DFT results

Q: What does r²SCAN+rVV10 give for Li2SeCl6 (C2)?
A: The volume is 21.9 A^3/atom.